## Mo₂C [#60]
optB86b-vdW on r2SCAN geometries results
E_f (against diamond): -0.19 eV/atom

## otherwise H-covered Ge(001)-2×1, reaction Ge2H6(g) → Ge2H5* + H* (dissociative adsorption) at the two atoms of one dimer (bare Ge and bare Ge), 2.56 nm² cell
RPBE//r2SCAN+rVV10 results
remark: not checked against measurements
pre-reaction adsorption energy, negative when bound: 0.24 eV
reaction energy with the separated reactants as the zero of energy, to the product: -0.97 eV

## clean molybdenum (110) surface, reaction benzotriazole → C6H5N3* (with its ring open), surface cell area 1.12 nm²
r2SCAN+rVV10 results
remark: not checked against measurements
adsorbed-product state energy with respect to the isolated reactants: -4.96 eV

## Si at the Σ11 (113)[11̄0] symmetric tilt grain boundary in fcc Ir, solute in place of Ir, solute density per area 1.17 nm⁻²
LAK + Landauer transport results
remark: the same calculation in r2SCAN missed its lab check on pure metals' clean boundaries; may not be converged
solute contribution to the specific grain boundary resistance: 0.077 fΩ m²
Sharvin-corrected specific resistance: 0.375 fΩ m²
1 − T̄ (T̄ = mean electron transmission probability): 42.9 %
Landauer conductance per unit cross-sectional area: 1.144 ×10¹⁵ S/m²

## Sc₂Ir₅SiB₂ [#127], at the r2SCAN equilibrium geometry
PBEsol results
ballistic-limit conductance per cross-sectional area, current crossing the (001) plane: 0.567 ×10¹⁵ S/m²
ballistic-limit conductance per cross-sectional area, current crossing the (100) plane: 0.171 ×10¹⁵ S/m²
ballistic-limit conductance per cross-sectional area, current crossing the (110) plane: 0.171 ×10¹⁵ S/m²
ballistic-limit conductance per cross-sectional area, current crossing the (101) plane: 0.537 ×10¹⁵ S/m²
ballistic-limit conductance per cross-sectional area, current crossing the (111) plane: 0.512 ×10¹⁵ S/m²

## amorphous In-Ga-Zn-O (In:Ga:Zn = 4:1:1), In atom (neighbours O at 2.08, 2.08, 2.10, 2.12 and 2.19 Å; nearest metal Ga at 3.01 Å; 2.25 Å from the defect) at an O vacancy (charge +2; the missing O was bonded to 3 In and 1 Zn; nearest metals In at 2.3 Å, In at 2.4 Å, In at 2.4 Å, Zn at 2.7 Å and Ga at 3.6 Å)
LAK on r2SCAN geometries results
remark: such values missed their lab check, which had only other elements; a learned potential made the glass; includes a lasting rearrangement of the glass
¹¹⁵In quadrupole coupling C_Q (eQV_zz/h): 225 MHz
quadrupolar asymmetry parameter η_Q: 0.53

## bare Cu(111), reaction HfCp(NMe2)3 → C11H22HfN3* + H* (by C-H scission; HfCp(NMe2)3 = (cyclopentadienyl)tris(dimethylamido)hafnium) at a full inhibitor layer of 2,2,6,6-tetramethyl-3,5-heptanedione (enol) (bound by Hthd → C11H19O2* + ½ H2; 1.3 per nm²), 1.48 nm² cell, gas at 10 Pa
transition-state theory on r2SCAN+rVV10 results
remark: not checked against measurements; a product has no bond to the surface, and might desorb; assumes that the H is carried off; the inhibitors move aside, over an unknown barrier; with estimated vibrations
log10(r_net / s⁻¹) per site at 150 °C, competing reactions neglected: -3.5
log10(r_net / s⁻¹) per site at 250 °C, competing reactions neglected: -3.4
log10(r_net / s⁻¹) per site at 350 °C, competing reactions neglected: -3.2

## Ru atom inserted into amorphous HfAl₂O₅, +2 charge state, Fermi level at the middle of the gap, averaged over supercells using the most stable site in each
HSE06 on r2SCAN geometries results
remark: not checked against measurements; a learned potential made the glass; the glass settled further in some cells
insertion energy relative to an isolated Ru atom: -3.62 eV

## VIr3 [Pm-3m]
r2SCAN + spin-orbit coupling results
remark: not checked against measurements
ρλ at constant λ: 11.1 ×10⁻¹⁶ Ω m²

## B2 MgAg
r2SCAN results
lattice parameter along the a axis: 3.303 Å
measured: a = 3.31 Å (β, cP2)

## aqueous C4H3O5³⁻, singlet; ligand, in any protonation state: L-malate
ωB97M-V/SMD//B3LYP-D4 with 12 explicit outer waters results
mean IAO-derived total charge carried by the outer-shell waters: -1.01 e

## individual K atom on a free-standing 1H-WS₂ membrane with a defect cut from its upper face by removing one W and three S atoms bonded to it
r2SCAN+rVV10 results
remark: this method missed its lab check
depth of the deepest binding site below the free-atom energy (positive if bound): 2.89 eV
energy at the penetration transition state, referenced to the free atom: 0.56 eV
relative energy of the deepest site (zero: K atom in its bulk): -1.97 eV
relative energy of the pass-through transition state (zero: K atom in its bulk): 1.48 eV
ΔE_min (ref. adatom on pristine sheet): -1.41 eV
energy relative to an adatom on the pristine sheet at the transition state for passing through: 2.04 eV

## bare TiSi₂ (001) substrate (C54 phase), surface Ti atom (bonded to 8 Si, and to C of the adsorbate; 0.1 Å above the adsorbate-free surface's top heavy atom) beside intact adsorbed HfCp(NMe2)3, areal coverage of 0.64 per square nanometer
r2SCAN+rVV10 results
remark: the thin slab distorts; the surface is metastable, as it has a lower form; partly dissociated, with a bond stretched by over 18%
smallest bond length d(Ti–Si): 2.60 Å
length of the longest titanium–silicon bond: 2.79 Å
r(Ti_surf–C_ads): 2.43 Å

## the reaction CH3CHCHC* → CH3CCHC* + H* on Ru(10-15)
optB88-vdW//rev-vdW-DF2 results
remark: not checked against measurements
energy of reaction with all species adsorbed separately: -0.35 eV

## amorphous In-Ga-Zn-O (In:Ga:Zn = 1:1:2), Zn atom (bonded to 4 O; 2.59 Å from the defect) (the lower in coupling of 2 such) at interstitial H (charge -1; as a hydroxyl; nearest metals Zn at 2.6 Å, Zn at 2.6 Å, Ga at 2.6 Å, Ga at 2.6 Å and In at 2.9 Å)
LAK on r2SCAN geometries results
remark: such values missed their lab check; a learned potential made the glass; metals trap two of the electrons, and in HSE06 such forms are almost never as stable as charge +1; includes a lasting rearrangement of the glass; the sign means little, as η is near 1
⁶⁷Zn quadrupole coupling C_Q (eQV_zz/h): -23.5 MHz

## HF₂⁻-mediated Mo–O bond scission in the MoO₃ model cluster MoO₂(OH)-OMoO₂OH in water, 1 M etchant, 3 more waters treated explicitly, bond from the metal to the incoming group forms first
PBE0-D3(BJ)/SMD//B3LYP-D4 results
remark: this method missed its lab check; includes the metal's uptake of water; the metal may hold too few waters; forms with a further bridge, which can be much lower, were left out
reactant-complex free energy at 25 °C, referenced to the free reactants: -29.2 kJ/mol
ΔG_TS1 referenced to the separate reactants (Mo–F bond making and H transfer, T = 25 °C): -8.1 kJ/mol
ΔG of the first intermediate (bond unbroken, new non-aqua ligand on the metal) vs. separated reactants at 25 °C: -26.5 kJ/mol
ΔG‡ of TS2 (Mo–F bond making with H transfer, 25 °C) measured from the separated reactants: -16.0 kJ/mol
G_rel of intermediate 2 after coordination of a new non-water ligand to the metal and before bond cleavage (25 °C, reference: separated reactants): -37.6 kJ/mol
product-complex free energy at 25 °C, referenced to the free reactants: -18.7 kJ/mol

## bare α-quartz SiO2(0001), closed by siloxane bridges, reaction HfCl4 → HfCl3* + Cl* (dissociative adsorption), 1.44 nm² supercell
RPBE//r2SCAN+rVV10 results
remark: not checked against measurements; may be largely strain
reaction energy with the separated reactants as the zero of energy, to the product: 4.01 eV

## gaseous InMe(O2CH)⁻, singlet, anion of: (formato)(methyl)indium
ωB97X-D3(BJ) results
E_ZPE: 1.533 eV

## a free-standing (111) film of 5 cation layers cut from polar orthorhombic (Pca21) ZrO2, polar axis c, with 4 × (O replaced by 2 F) on each face per 46 Å² cell
r2SCAN+rVV10 results
remark: not checked against measurements
average bond length of 3-fold coordinated O at the negative polar surface: 2.12 Å
average net Bader charge of O with 3 cation neighbors at the P− surface: -1.29 e
average bond length of 4-fold coordinated O at the negative polar surface: 2.18 Å
average net Bader charge of O with 4 cation neighbors at the P− surface: -1.32 e

## w-Al₀.₇₅Sc₀.₂₅N with 6.25% Hf and 2.08% compensating vacancies on the cation sublattice, (0001) film, +2% epitaxial strain, one Al₃₂Sc₁₂Hf₃N₄₈ SQS supercell
r2SCAN+rVV10 results
remark: not checked against measurements
ε_11^S (static, ⊥ c): 9.76
c-axis static dielectric constant, strain-clamped: 16.55

## Si in place of Hf at the 180° domain wall on (010) in polar orthorhombic (Pca21) HfO2, with the tetragonal pattern kept and the polar layers in register, at -1% biaxial strain across the polar axis, charge 0, defect at (0, 0, 0) of the non-polar parent's cell, one defect per 53 Å² of wall, wall moving with oxygen staying in its cation tetrahedron
r2SCAN on r2SCAN+rVV10 geometries results
remark: not checked against measurements
pristine-wall migration barrier for the same area of wall: 0.235 eV

## gaseous Ru(C6H6)2, name: bis(benzene)ruthenium
ωB97M-V//ωB97X-D3(BJ) results
remark: not checked against measurements; the ion is at best metastable
vertical detachment energy of the isomerized anion: 0.87 eV

## amorphous Al₂O₃ with 7.2 OH groups/nm², B atom (bonded to 3 F, and to O of the surface) of intact adsorbed BF3, areal coverage of 0.90 per square nanometer
r2SCAN+rVV10 results
remark: one small patch, and a learned potential made the glass; the surface is metastable, as it has a lower form; a bond of the surface opens
smallest bond length d(B–F): 1.37 Å
length of the longest boron–fluorine bond: 1.42 Å
adsorbate–substrate bond distance d(B–O): 1.53 Å
Δz above the uppermost heavy atom of the adsorbate-free surface: -0.1 Å

## reaction cyclo[C(CH2CH3)CH2CH2CHCH]* → EtCpH* + H* on Rh(111), EtCpH: 1-ethylcyclopentadiene
RPBE//rev-vdW-DF2 results
intrinsic activation energy of the surface step, from the adsorbed reactant: 0.43 eV

## AlN, H-Ti pair (Hᵢ–Ti_Al), charge 0, Cs symmetry, local vibrational mode: the 3rd highest of 3
RPBE at r2SCAN's lattice results
harmonic vibrational frequency: 1240 cm-1

## calcium-doped Hf₀.₅Zr₀.₅O₂ in the polar Pca2_1 phase, Ca on 3.12% of cation sites with compensating V_O on 1.56% of O sites, (001)-oriented film at -1% epitaxial strain, biaxial, one Zr₁₆Hf₁₅CaO₆₃ special quasirandom structure, uniform switching in which polar layers become spacers and vice versa
r2SCAN+rVV10 results
remark: not checked against measurements
switching barrier E_b: 57.5 meV per formula unit
relative energy of the reversed state (initial state = 0, dopants not redistributed): 20.5 meV per formula unit
ferroelectric polarization P_s along c, half of the total reversal 2P_s: 52.5 μC/cm²

## cleavage of one O atom from adsorbed CH₃CCHC(CH₂)O to form CH₃CCHCCH₂* and O* on the Sc/Si termination of ScSi(010) (axes chosen so that c < a < b)
harmonic transition-state theory on rev-vdW-DF2 results
remark: this method missed its lab check on barriers; the program warned about an electronic state
log10 of the reverse rate constant in s⁻¹ at 300 °C, per site at unit coverages: 0.3

## amorphous In-Zn oxide (In:Zn = 1:3), O atom (neighbours Zn at 2.02 Å (which has 4 O), Zn at 2.03 Å (4 O), Zn at 2.08 Å (4 O), In at 2.17 Å (6 O)), defect-free, quenched sample 4, 1 eV broadening, energy scale calibrated to ZnO's measured peak
r2SCAN with a full core hole results
remark: not checked against measurements; a learned potential made the glass
σ_peak (O K-edge absorption, 1st of 3 peaks): 1.38 Mb
absolute height of the 2nd of 3 peaks in the oxygen K-edge absorption spectrum: 0.65 Mb
maximum cross-section of the 3rd of 3 peaks in the O K-edge absorption spectrum: 0.42 Mb

## gas-phase dissociative ionization e⁻ + RhH(chd) → RhH⁺ + chd + 2 e⁻, chd: 1,3-cyclohexadiene
PBE0-D3(BJ)//ωB97X-D3(BJ) results
remark: not checked against measurements
minimum energy thermochemically required for the reaction at 0 K: 10.60 eV

## Al [#225], Ag substituting for Al at the (111) coherent twin boundary
PBEsol on rescaled r2SCAN geometries (VASP) results
remark: not checked against measurements
E_seg at the site nearest the fault plane, negative for binding: 0.000 eV
ΔE_seg (most favorable site near the fault, negative = segregation favored): -0.013 eV

## non-crystalline SiCN hydrogenated to 39 at.% H (cell formula Si₃₆N₂₂C₂₈H₅₄), reaction Si-N + H2 → Si-H + H-N of one molecule with one Si-N bond, at one reaction site screened for a low transition-state energy, with a 1.75 Å bond, first shell of attacked Si: 2 N and 2 C, of leaving N: 1 H and 2 Si at 108° and 115° from that bond
r2SCAN+rVV10 results
remark: not checked against measurements; the glass is a bond-switching model
insertion energy of the intact molecule from the gas phase to a site beside the bond in the empty glass: -0.11 eV

## gaseous GaH3, name: gallium trihydride
B2GP-PLYP-D3(BJ)//ωB97X-D3(BJ) results
remark: not checked against measurements
adiabatic IP (cation fragments into a weakly bound complex): 10.13 eV
electron affinity (vertical): 0.11 eV
adiabatic electron affinity: 0.22 eV
vertical detachment energy (VDE) of the anion: 0.77 eV